Mg3CdS4 (P-43m) by r2SCAN+rVV10 → self-trapped hole (STH) level above Ev 1.13 eV, hole self-trapping energy 0.09 eV
barytocalcite BaCaC2O6 by r2SCAN+rVV10 → self-trapped hole (STH) level above Ev 2.03 eV, hole self-trapping energy 0.80 eV
NaAl(CO3)(OH)2 (Imma) by r²SCAN → self-trapped hole (STH) level above Ev 2.58 eV, hole self-trapping energy 1.195 eV
orthorhombic YRb5O4 (Pmmn) by r²SCAN → self-trapped hole (STH) level above Ev 0.90 eV, hole self-trapping energy 0.365 eV